First-principles data

According to transition-state theory on rev-vdW-DF2//r2SCAN+rVV10 (no better than guessing on published processes), the initial uptake of HfCl4 after the inhibitor butanethiol (100 Pa; a full layer wherever it stays) on Cu2O(100) with 5.6 bridging OH per nm² (a model of copper's native oxide) versus amorphous SiO2 with 4.1 OH per nm² (precursor at 10 Pa) (remark: this method missed its lab check on sticking probabilities; first steps on ideal surfaces, not a film's selectivity; one patch of a glass that a learned potential made; the slab has a lower form; this approach missed its lab check on selectivity; uptake on oxidised Cu may be too low) has a log10 of the uptake rate on oxidised Cu over that on SiO₂ at 250 °C of -40.9 and a log10 of the uptake rate on oxidised Cu over that on SiO₂ at 350 °C of -34.3.